Q: What does DFT (PBEsol) give for neutral Ta on the Fe site (Ta(Fe)) in Ti2TaFe intermetallic [P4/mmm] (32 atoms/cell)?
A: The density of states within about 0.4 eV of the Fermi energy is 0.946 states/eV per atom.

Task: estimate the MGGAC result for Ga at the Fe position (Ga(Fe)) in iron iridium oxide FeIrO4 [I41md] (substituted fraction x = 1/4) (remark: doubtful).
Answer: density of states within about 0.4 eV of the Fermi energy 0.347 states/eV per atom, spin polarization near the Fermi level 1.88 %, M_tot per cell 3.726 Bohr magnetons and highest spin magnetic moment among all atomic sites 4.016 Bohr magnetons

Q: What does HSE06 hybrid DFT give for a neutral Au vacancy (V(Au)) (site 4 of 4) in Au4CuInSn6 intermetallic [R3] (24 atoms/cell)?
A: The density of states within about 0.4 eV of the Fermi energy is 0.354 states/eV per atom.

Task: estimate the r2SCAN meta-GGA result for neutral Zr on the Al site (Zr(Al)) in Zr2Pd4ZnAl intermetallic [P-3m1] (72 atoms/cell).
Answer: density of states within about 0.4 eV of the Fermi energy 0.543 states/eV per atom

Task: estimate the rev-vdW-DF2 result for Ba2AuAg3Sn4 intermetallic [C222].
Answer: density of states within about 0.4 eV of the Fermi energy 0.461 states/eV per atom

Task: estimate the r2SCAN+SOC result for the niobium ruthenium phosphide NbRuP [Pnma].
Answer: density of states within about 0.4 eV of the Fermi energy 0.370 states/eV per atom

Task: estimate the r2SCAN meta-GGA result for Pd substituting for Pt (8-fold site) in LaPt4Ga6 [P-6m2] (1 in 12).
Answer: density of states within about 0.4 eV of the Fermi energy 0.347 states/eV per atom

Task: estimate the HSE03 result for Cr2GaC MAX phase.
Answer: density of states within about 0.4 eV of the Fermi energy 0.428 states/eV per atom

Task: estimate the HSE06 hybrid DFT result for a neutral In vacancy (V(In)) (next to 4 In and 8 Ir) in Ir5In3 intermetallic [Cmmm] (32 atoms/cell).
Answer: density of states within about 0.4 eV of the Fermi energy 0.575 states/eV per atom

Task: estimate the HSE03 result for NbPd9Ag2 intermetallic [P4/mmm].
Answer: density of states within about 0.4 eV of the Fermi energy 0.577 states/eV per atom

Task: estimate the rev-vdW-DF2 result for Hf at the Ca position (Hf(Ca)) in BaCaZnIn intermetallic [F-43m] (substituted fraction x = 1/8) (remark: doubtful).
Answer: density of states within about 0.4 eV of the Fermi energy 0.709 states/eV per atom

Task: estimate the HSE06 hybrid DFT result for Hf at the Ta position (Hf(Ta)) (3-fold site) in tantalum aluminum carbide Ta3AlC2 [P63/mmc] (16.7% Hf-doped).
Answer: density of states within about 0.4 eV of the Fermi energy 0.231 states/eV per atom

Q: What does revTPSS give for Al at the Ni position (Al(Ni)) in KNi2Sb2P2 [Immm] (12.5% Al-doped)?
A: The density of states within about 0.4 eV of the Fermi energy is 0.381 states/eV per atom.

Q: What does PBEsol+D3(BJ) give for ordered CuS0.5Te0.5 [P4mm]?
A: The density of states within about 0.4 eV of the Fermi energy is 0.600 states/eV per atom.

Task: estimate the r2SCAN meta-GGA result for a neutral N vacancy (V(N)) (site 4 of 7) in hafnium zirconium niobium nitride HfZr4Nb2N7 [Cm] (42 atoms/cell).
Answer: density of states within about 0.4 eV of the Fermi energy 0.328 states/eV per atom

Q: What does HSE06 hybrid DFT give for Si at the Bi position (Si(Bi)) in indium bismuth selenide In3Bi3Se8 [R-3m] (substituted fraction x = 1/6)?
A: The density of states within about 0.4 eV of the Fermi energy is 0.189 states/eV per atom.

Task: estimate the HSE06 hybrid DFT result for Mg3YZn3 intermetallic [P63/m].
Answer: density of states within about 0.4 eV of the Fermi energy 0.306 states/eV per atom

Task: estimate the MS-PBEl result for Pb at the Ti position (Pb(Ti)) (site 3 of 5) in Ti5Cr2C2N5 [R3m] (20% Pb-doped).
Answer: density of states within about 0.4 eV of the Fermi energy 0.253 states/eV per atom, spin polarization near the Fermi level 12.71 %, M_tot per cell 5.02 Bohr magnetons and highest spin magnetic moment among all atomic sites 2.633 Bohr magnetons

Task: estimate the r2SCAN+SOC result for SrIrIn2Ga2 intermetallic [Pmma].
Answer: density of states within about 0.4 eV of the Fermi energy 0.273 states/eV per atom

Q: What does BEEF-vdW give for Pb at the Al position (Pb(Al)) in Nb3Mo3PtAl intermetallic [R3] (substituted fraction x = 1/4)?
A: The density of states within about 0.4 eV of the Fermi energy is 1.045 states/eV per atom.

Task: estimate the r2SCAN+SOC result for a neutral Zn vacancy (V(Zn)) (site 1 of 2) in ordered Ba0.5Sr0.5Zn [R3m] (28 atoms/cell).
Answer: density of states within about 0.4 eV of the Fermi energy 0.950 states/eV per atom

Q: What does r2SCAN+SOC give for Zn at the In position (Zn(In)) in La3RhAg2In3 intermetallic [P31m] (substituted fraction x = 1/9)?
A: The density of states within about 0.4 eV of the Fermi energy is 0.832 states/eV per atom.

Task: estimate the WC result for Cu at the Rh position (Cu(Rh)) (site 3 of 3) in Ru5Rh3Pt2 intermetallic [P3m1] (16.7% Cu-doped).
Answer: density of states within about 0.4 eV of the Fermi energy 1.136 states/eV per atom

Task: estimate the DFT (PBEsol) result for a neutral Nb interstitial in Ba3YNb2O9 [P-3m1] (30-atom cell).
Answer: density of states within about 0.4 eV of the Fermi energy 0.234 states/eV per atom

Task: estimate the r2SCAN meta-GGA result for Nb at the Ta position (Nb(Ta)) (site 2 of 2) in ordered Hf0.5Zr0.5TaSe4 [Cm] (substituted fraction x = 1/4).
Answer: density of states within about 0.4 eV of the Fermi energy 0.400 states/eV per atom

Task: estimate the TM result for Zr at a substitutional site (Zr(Co)) in hcp Co [P63/mmc] (substituted fraction x = 1/36).
Answer: density of states within about 0.4 eV of the Fermi energy 0.949 states/eV per atom, spin polarization near the Fermi level -64.11 % and highest spin magnetic moment among all atomic sites 1.719 Bohr magnetons

Q: What does BLYP give for Pt10PbGeP2 [I4/mmm]?
A: The density of states within about 0.4 eV of the Fermi energy is 0.407 states/eV per atom.

Q: What does vdW-DF3-opt2 give for MgGa8 intermetallic [I4/mmm]?
A: The density of states within about 0.4 eV of the Fermi energy is 0.405 states/eV per atom.

Q: What does DFT-LDA give for RhPt4Pd7 intermetallic [P-3m1]?
A: The density of states within about 0.4 eV of the Fermi energy is 1.687 states/eV per atom.

Q: What does HSE06 hybrid DFT give for Pb at the In position (Pb(In)) (site 1 of 2) in InSb-IV [Cmcm] (substituted fraction x = 1/12) (remark: doubtful)?
A: The density of states within about 0.4 eV of the Fermi energy is 0.281 states/eV per atom.

Task: estimate the vdW-DF-C09 result for the neutral C interstitial (C(i)) in CaAu2Zn5 intermetallic [Immm] (24 atoms/cell).
Answer: density of states within about 0.4 eV of the Fermi energy 0.328 states/eV per atom

Task: estimate the r2SCAN+rVV10 result for NiAs-type TiSe [P63/mmc].
Answer: density of states within about 0.4 eV of the Fermi energy 0.640 states/eV per atom